{"compound": "orthorhombic Pt5Mg", "space_group": "#65", "method": "r²SCAN", "reflectivity at 450 nm [%]": 66, "reflectivity at 550 nm [%]": 70, "reflectivity at 633 nm [%]": 71, "reflectivity at 650 nm [%]": 71}
{"compound": "orthorhombic Al5AgLa6", "space_group": "#65", "method": "r²SCAN", "reflectivity at 450 nm [%]": 65, "reflectivity at 550 nm [%]": 56, "reflectivity at 633 nm [%]": 57, "reflectivity at 650 nm [%]": 58}
{"compound": "tetragonal Pt2NiSc3", "space_group": "#123", "method": "r²SCAN", "reflectivity at 450 nm [%]": 27, "reflectivity at 550 nm [%]": 44, "reflectivity at 633 nm [%]": 57, "reflectivity at 650 nm [%]": 59}
{"compound": "TiNi2Ga5", "space_group": "I4/mmm", "method": "r²SCAN", "reflectivity at 450 nm [%]": 57, "reflectivity at 550 nm [%]": 57, "reflectivity at 633 nm [%]": 56, "reflectivity at 650 nm [%]": 56}